| Crystal | Symmetry | System | Method | Remark | Result |
|---|---|---|---|---|---|
| C at the Σ3 (112)[1-10] symmetric tilt grain boundary in fcc Cu | - | one solute atom per 0.63 nm² | RPBE | only its sign in r2SCAN was checked against measurements | Rice-Wang change in the work of separation per solute atom (negative if embrittling) (solute at its most stable site on either fracture surface) -0.19 eV |
| the aqueous cleavage of the B-N bond of B(OH)2-NHSiH3 (a cluster model of SiBN) by F⁻ | - | 3 further explicit waters, etchant at 1 mol/L, associative path | LC-ωPBE-D3(BJ)/SMD//B3LYP-D4 | this method missed its lab check | Gibbs energy barrier at 25 °C (largest rise from the reactants or any minimum reached first) 73.8 kJ/mol; log10 of the Eyring rate per bond in s⁻¹ (25 °C, 1 mol/L of etchant) -0.1 |
| fluorine interstitial (F_i) in amorphous Ga2O3 | - | site of a twofold-coordinated fluoride anion at charge -1, F–Ga distances of 2.03 and 2.08 Å, Fermi energy at the conduction band edge, with respect to ½F2 | HSE06 (relaxed in HSE06) | a learned potential made the glass; not checked against measurements; one site in one model | formation energy (charge -1) -3.49 eV |
| a shorted capacitor of wurtzite Zn0.67Mg0.33O (0001) between N-ended TaN(111) electrodes | - | 8 cation planes thick, ordered alloy with zigzag chains of the rarer cation, rock-salt TaN strained to fit the film, abrupt single-domain model, planes counted from the interface that the polarization points away from | r²SCAN+rVV10 | not checked against measurements; an electrode reconstructed | out-of-plane polar cation-anion offset in cation plane 7 0.62 Å; out-of-plane polar cation-anion offset in cation plane 8 0.63 Å |
| CO adsorbed on bare Si(100), with buckled dimers (p(2×2)) | - | coverage 0.85 per nm², intact | r²SCAN+rVV10 | - | deformation energy of the surface 0.13 eV; deformation energy of the adsorbate 0.01 eV; interaction energy of the deformed adsorbate and surface -1.20 eV; nonlocal dispersion term of the adsorption energy -0.11 eV; zero-point energy change on adsorption 0.07 eV; highest harmonic wavenumber of the adsorbate 2087 cm-1 |
| the reaction Mo(NH2)F* + H* → Mo(NH2)* + HF* on Mo/N-terminated β-Mo2N(001) | - | - | optB88-vdW//rev-vdW-DF2 | the same calculation in rev-vdW-DF2 missed its lab check; the saddle is only one stage's, and another may be higher; DFT didn't follow the whole path | activation barrier from the separately adsorbed reactants 2.34 eV |
| reaction SiCl2OC(CH3)(CHC(CH3)(O))* → acac* + SiCl2* on Ni/Si-terminated NiSi(010) (axes b < a < c) | - | acac: acetylacetonate | RPBE//rev-vdW-DF2 | the barrier may be too low, as DFT didn't follow the whole path | activation barrier from the adsorbed reactant 0.53 eV |
| CoCp2 adsorbed on bare NiAl(110) | - | not dissociated, surface concentration 1.08E14 cm-2 | r²SCAN+rVV10 | - | deformation energy of the surface 0.01 eV; deformation energy of the adsorbate 0.08 eV; interaction energy of the deformed adsorbate and surface -1.10 eV; nonlocal dispersion term of the adsorption energy -0.43 eV |
| the reaction H2* → 2 H* on Al-terminated θ-CuAl2(001) | - | - | harmonic transition-state theory on rev-vdW-DF2 | this method missed its lab check on barriers | log10 of the forward rate constant in s⁻¹ (200 °C) 3.9; log10 of the forward rate constant in s⁻¹ (300 °C) 4.9; log10 of the forward rate constant in s⁻¹ (400 °C) 5.5; log10 of the backward rate constant in s⁻¹ (300 °C, per site at unit coverages) 6.6; log10 of the reaction probability per collision from the gas (300 °C) -6.4 |
| an extra Mg atom in organosilicate glass (SiCOH) with one methyl group to three Si | - | Fermi level at mid-gap | r2SCAN | not checked against measurements; the glass is a bond-switching model | most stable charge state 2 e |
| gas-phase dissociation Ti(NEtMe)2⁺ (rearranged) → Ti(NEtMe)⁺ (rearranged) + NEtMe | - | - | ωB97M-V//ωB97X-D3(BJ) | not checked against measurements | dissociation energy at 0 K 3.82 eV |
| amorphous HfO2 surface with OH at an areal density of 6.7 nm⁻² | - | surface O atom (bonded to H and Hf, and to Al of the adsorbate; donating an H bond to O; 1.3 Å below the adsorbate-free surface's top heavy atom) beside intact adsorbed AlEt3, coverage 0.84 × 10¹⁴ cm⁻² | r²SCAN+rVV10 | one small patch, and a learned potential made the glass | bond length O-H 0.99 Å; bond length O-Hf 2.09 Å; bond length O-Al (to the adsorbate) 1.89 Å; hydrogen-bond length from H to its acceptor (donated to O) 1.80 Å |
| amorphous Ga-Zn oxide (Ga:Zn = 2:1) | - | Ga atom (bonded to 4 O; 3.98 Å from the defect) at interstitial H (charge +1; as a hydroxyl; nearest metals Ga at 2.2 Å, Ga at 2.3 Å, Ga at 2.6 Å, Ga at 2.8 Å and Ga at 3.4 Å) | r2SCAN | not checked against measurements; a learned potential made the glass; without the cell's charged background, about 0.2 eV higher per unit of positive charge; with the core hole its sign may differ | initial-state Ga 1s binding-energy shift (relative to its element's mean in the defect-free film) 0.10 eV; initial-state Ga 1s binding-energy shift (relative to the same atom without the defect) 0.06 eV |
| amorphous InGaZnO4 with 6.9 OH per nm² | - | reaction O-SiH3* + H2O → O-SiH2(OH)* + H2 (co-reactant's ligand exchange; following O-H* + SiH3(NiPr2) → O-SiH3* + HNiPr2; the grafted Si is bonded to one O of the surface), 1.16 nm² cell | transition-state theory on HSE06-D3(BJ)//r²SCAN+rVV10 | r2SCAN+rVV10 missed its lab check on barriers; a higher saddle may lie on the way; one patch of a glass that a learned potential made; the barrier may be largely the molecule's release from another site | log10 of the rate constant of crossing the barrier in s⁻¹ (from the adsorbed state, 400 °C) 1.7 |
| hexagonal aluminum nitride | P63mc, No. 186 | wurtzite, under hydrostatic tensile stress | r2SCAN | - | strain energy (at 12% mean linear strain) 639.0 meV/atom; strain energy (at 13% mean linear strain) 730.3 meV/atom; strain energy (at 13.5% mean linear strain) 776.8 meV/atom; strain energy (at 13.8% mean linear strain) 799.8 meV/atom |
| alpha-tellurium dioxide | - | indium replacing tellurium, each chemical potential set to the energy per atom of the pure element | r²SCAN with HSE06 band edges | not checked against measurements | formation energy with Fermi level in mid gap -1.05 eV; most stable charge with Fermi level in mid gap -1 e |
| an isolated pair of neutral Al and Tc atoms | - | lowest electronic state found, relative to the separate atoms | scalar-relativistic LDA | not checked against measurements | interaction energy (0.2 Å apart) 10241.5 eV; interaction energy (0.25 Å apart) 6276.5 eV; interaction energy (0.3 Å apart) 4094.1 eV; interaction energy (0.35 Å apart) 2825.0 eV; interaction energy (0.4 Å apart) 2032.3 eV; interaction energy (0.45 Å apart) 1474.8 eV |
| pair of neutral O and Mo atoms in vacuum | - | lowest-energy state found, with respect to the isolated atoms | scalar-relativistic CCSD(T) | not checked against measurements | interaction energy (1.3 Å apart) 0.902 eV; interaction energy (1.4 Å apart) -2.681 eV; interaction energy (1.5 Å apart) -4.217 eV |
| a-In–Ga–Zn–O with cation ratio In:Ga:Zn = 2:1:1 | - | H atom (of a hydroxyl; nearest O at 0.967 and 2.44 Å; its O has Zn at 2.01 Å (which has 4 O), In at 2.22 Å (6 O), In at 2.37 Å (7 O)) at interstitial H (charge +1; as a hydroxyl; nearest metals Zn at 2.3 Å, In at 2.6 Å, In at 2.7 Å, In at 2.9 Å and In at 2.9 Å) | HSE06 on r²SCAN geometries | such values missed their lab check, which had only other elements; a learned potential made the glass | quadrupole coupling C_Q of ²H 0.301 MHz; field-gradient asymmetry η 0.03 |
| [VOCl(OH)2(H2O)]⁻ anion in water | - | trigonal bipyramidal, doublet | B3LYP-D4/C-PCM with no outer waters | - | highest harmonic wavenumber 3812 cm-1 |
| wet chemical oxidation of the Si-Si bond in silicon (cluster model Si(OH)F2-SiH3) by aqueous HO2⁻ | - | 3 extra explicit H2O, [etchant] = 1 M, multistep oxidation pathway | ωB97M-V/C-PCM//B3LYP-D4 | this method missed its lab check | Gibbs energy barrier at 25 °C (largest rise from the reactants or any minimum reached first) 34.3 kJ/mol; log10 of the Eyring rate per bond in s⁻¹ (25 °C, 1 mol/L of etchant) 6.8 |
| decomposition of surface-bound CH3OH to surface-bound CH3O and hydrogen adatom on Rh(211) | - | - | harmonic transition-state theory on rev-vdW-DF2 | this method missed its lab check on barriers | log10 of the forward rate constant in s⁻¹ (200 °C) 9.2; log10 of the forward rate constant in s⁻¹ (300 °C) 9.9; log10 of the forward rate constant in s⁻¹ (400 °C) 10.3; log10 of the backward rate constant in s⁻¹ (300 °C, per site at unit coverages) 4.9; log10 of the reaction probability per collision from the gas (300 °C) -0.1 |
| α-quartz silica | P3221, No. 154 | boron–hydrogen complex (B_Si–H_i), lowest-energy configuration for each charge state | HSE06 | not checked against measurements | transition level above valence band (+1/0) 0.07 eV; pressure coefficient of the transition level's height above the valence band (+1/0) 60 meV/GPa; pressure coefficient of the transition level's depth below the conduction band (+1/0) 45 meV/GPa |
| clean W(110) | - | reaction [C5H7O2]* + MoO2Cl2 → Cl* + [C5H7O2]MoO2Cl* at a full inhibitor layer of acetylacetone (enol) (bound by Hacac → C5H7O2* + ½ H2; 2.7 per nm²), 10 Pa gas pressure, 1.48 nm² cell | transition-state theory on rev-vdW-DF2//r²SCAN+rVV10 | not checked against measurements; an unconfirmed saddle; the top may be a constrained point on the way into the layer; with estimated vibrations | log10 of the rate constant of the reaction from the adsorbed state in s⁻¹ (400 °C) 3.9 |